{"compound": "triclinic VMo3S3Te5", "space_group": "P1", "system": "tungsten-on-molybdenum substitution (site 1 of 3), 1-in-6 replacement", "method": "DFT-HSE06", "remark": "doubtful: it includes the strain energy of another functional's geometry", "substitutional energy [eV]": 0.38}
{"compound": "rhombohedral TiBaO3", "space_group": "R3m", "system": "bromine-on-oxygen substitution, 1-in-21 replacement", "method": "DFT-HSE06", "substitutional energy [eV]": 5.27}
{"compound": "monoclinic SnHf3S8", "space_group": "P2/m", "system": "lanthanum-on-hafnium substitution (site 1 of 2), 1-in-6 replacement", "method": "HSE06+D3(BJ)", "remark": "doubtful: it includes the strain energy of another functional's geometry", "substitutional energy [eV]": 1.36}
{"compound": "TaRh", "space_group": "Pmma", "system": "Zr substituting for Ta (site 1 of 2), 1 in 12", "method": "DFT-r2SCAN", "substitutional energy [eV]": -0.23}
{"compound": "monoclinic CuPd2Mg", "space_group": "C2/m", "system": "zinc-on-copper substitution, 1-in-8 replacement", "method": "DFT-HSE06", "remark": "doubtful: it relaxed to a cell whose proportions differ from the given one's by over 8%", "substitutional energy [eV]": -0.81}
{"compound": "orthorhombic Ni5Pt6Mo", "space_group": "Cmmm", "system": "gallium-on-platinum substitution (next to 2 Mo, 6 Ni and 4 Pt), 1-in-18 replacement", "method": "DFT-PBEsol", "substitutional energy [eV]": -0.72}
{"compound": "tetragonal Ga8RuZr2", "space_group": "P4/mmm", "system": "cadmium-on-gallium substitution (site 2 of 3), 1-in-32 replacement", "method": "DFT-PBEsol", "substitutional energy [eV]": 0.25}
{"compound": "Mg3ZnO4", "space_group": "C2/c", "system": "Li substituting for Mg (site 2 of 2), 1 in 12", "method": "DFT-HSE06", "remark": "doubtful: it includes the strain energy of another functional's geometry", "substitutional energy [eV]": 4.01}
{"compound": "Fe3Al", "space_group": "Fm-3m", "system": "Cr substituting for Fe (next to 8 Fe), 1 in 24", "method": "DFT-PBEsol", "remark": "doubtful", "substitutional energy [eV]": 0.20}
{"compound": "tetragonal Ga4Zn3AgY2", "space_group": "P-4m2", "system": "cadmium-on-zinc substitution (4-fold site), 1-in-12 replacement", "method": "DFT (LDA)", "remark": "doubtful: it includes the strain energy of another functional's geometry", "substitutional energy [eV]": 0.26}
{"compound": "rhombohedral Sr2PAt", "space_group": "R-3m", "system": "silicon-on-phosphorus substitution, 1-in-7 replacement", "method": "DFT-PBEsol", "substitutional energy [eV]": 2.94}
{"compound": "Ru2CoNiAl4", "space_group": "P4/mmm", "system": "Mn substituting for Ru (site 1 of 2), 1 in 8", "method": "MS-PBEl", "remark": "doubtful: it includes the strain energy of another functional's geometry", "substitutional energy [eV]": 1.49}
{"compound": "tetragonal Zr2Si", "space_group": "I4/mcm", "system": "indium-on-silicon substitution, 1-in-8 replacement", "method": "PET-OMat-S (machine-learned potential)", "substitutional energy [eV]": 2.19}
{"compound": "orthorhombic GaIrY", "space_group": "Pnma", "system": "scandium-on-yttrium substitution, 1-in-8 replacement", "method": "DFT-PBEsol", "substitutional energy [eV]": 0.14}
{"compound": "monoclinic MoTiGe4", "space_group": "C2/m", "system": "zirconium-on-titanium substitution, 1-in-6 replacement", "method": "DFT-r2SCAN", "substitutional energy [eV]": -0.06}
{"compound": "cubic CuCa4", "space_group": "Pm-3m", "system": "gold-on-copper substitution, 1-in-8 replacement", "method": "r2SCAN+SOC", "substitutional energy [eV]": -1.77}
{"compound": "tetragonal Ag2PdCa3", "space_group": "P4/mmm", "system": "nickel-on-palladium substitution, 1-in-4 replacement", "method": "PET-OMat-S (machine-learned potential)", "substitutional energy [eV]": 1.45}
{"compound": "betaII-FeLi2SiO4", "system": "antimony-on-iron substitution, 1-in-4 replacement", "method": "optB88-vdW", "remark": "doubtful: it includes the strain energy of another functional's geometry", "substitutional energy [eV]": 2.45}
{"compound": "BaPt2", "space_group": "Fd-3m", "system": "Fe substituting for Pt, 1 in 16", "method": "DFT-PBEsol", "substitutional energy [eV]": 1.84}
{"compound": "tetragonal Al3CuP2Se2", "space_group": "P-4m2", "system": "sulfur-on-phosphorus substitution, 1-in-8 replacement", "method": "PET-OMat-S (machine-learned potential)", "substitutional energy [eV]": 0.16}
{"compound": "orthorhombic MoSTe", "space_group": "Pnma", "system": "antimony-on-sulfur substitution, 1-in-8 replacement", "method": "optB88-vdW", "remark": "doubtful: it includes the strain energy of another functional's geometry", "substitutional energy [eV]": 2.71}
{"compound": "tetragonal GaCuTa4", "space_group": "I422", "system": "nickel-on-copper substitution, 1-in-4 replacement", "method": "DFT (LDA)", "remark": "doubtful: it includes the strain energy of another functional's geometry", "substitutional energy [eV]": -0.66}
{"compound": "MgSiO3 post-perovskite", "space_group": "Cmcm", "system": "scandium-on-magnesium substitution, 1-in-6 replacement", "method": "DFT-r2SCAN", "substitutional energy [eV]": 0.59}
{"compound": "cubic AlCu3Te4", "space_group": "P-43m", "system": "tin-on-aluminum substitution, 1-in-4 replacement", "method": "DFT-HSE06", "remark": "doubtful", "substitutional energy [eV]": 1.08}